Calculated properties

## rhombohedral aluminum carbide, under an applied pressure of 4 GPa
mBJ results
computed bandgap energy: 2.00 eV
experiment: Al4C3 (R-3m) at ambient pressure: band gap 2.0 eV (approximate value)